With GGA-PBEsol, we obtain for the (110) surface plane of ordered W₀.₅Mo₀.₅Ge₂ (P4/mmm) (film 4.7 angstroms in thickness) an E_vac − E_F of 4.64 eV.

With r²SCAN+D3(BJ)-ATM, we obtain for the (110) surface of Zr2TiCu (P4/mmm) (8.7 Å film) an E_vac − E_F of 3.96 eV.

Calculations on the (110) surface plane of CoFeNi (P4/mmm) (film 5.2 angstroms in thickness) with r²SCAN yield an E_vac − E_F of 4.52 eV.

With r²SCAN+SOC, we obtain for the (110) surface plane of AgAlLaY (P4mm) (film 5.0 angstroms in thickness) an E_vac − E_F of 2.97 eV.

With HSE, we obtain for the (112̄0) surface plane of Ca₄LaSr₂ (P3m1) (film 9.7 angstroms in thickness) an E_vac − E_F of 2.71 eV.

With HSE, we obtain for the (0001) surface plane of Al₄Rh₃ (R3̄m) (film 20.2 angstroms in thickness) an E_vac − E_F of 4.50 eV.

With r²SCAN, we obtain for the (112̄0) surface plane of CHf₃N₂Zr (R3m) (film 6.4 angstroms in thickness) an E_vac − E_F of 3.35 eV.

Calculations on the (010) surface plane of IrLa₂Mg₄Rh (Amm2) (film 8.3 angstroms in thickness) with GGA-PBEsol yield an E_vac − E_F of 3.30 eV.

With HISS, we obtain for the (110) surface plane of BiCuZn (F4̄3m) (film 10.9 angstroms in thickness) an E_vac − E_F of 4.55 eV.

Calculations on the (110) surface plane of Ru₃Sc₄Si (P4/mmm) (film 9.1 angstroms in thickness) with HSE yield an E_vac − E_F of 4.09 eV.

Calculations on the (100) surface of Au3SbBi2 (Cmcm) (13.6 Å film) with AM05 yield an E_vac − E_F of 4.04 eV.

Calculations on the (010) surface plane of Al₆Ni₅Pt (Cmmm) (film 18.5 angstroms in thickness) with HISS yield an E_vac − E_F of 4.95 eV.